crystal; symmetry; system; method; remark; result
Pd3CuAgSb; Pmma; 2/2 superlattice; HSE06; -; DOS near EF (about ±0.4 eV) 0.337 states/eV per atom
CoPdMnNi; R3m; 1 + 1 superlattice; SevenNet-l3i5 (machine-learned potential); -; Debye temperature derived from elastic moduli 343.0 K
ScWFe; Imma; -; PBEsol; -; "DOS near EF (about ±0.4 eV) 0.871 states/eV per atom; spin polarisation of the electronic states near the Fermi level -8.05 %; largest local magnetic moment (spin contribution) 0.590 μ_B"
ordered Sn0.5Ge0.5Te; -; nanosheet, 2L, θ = 180°, Sn aligned over a subsurface Te atom; r²SCAN+rVV10; doubtful; vacuum work function 4.86 eV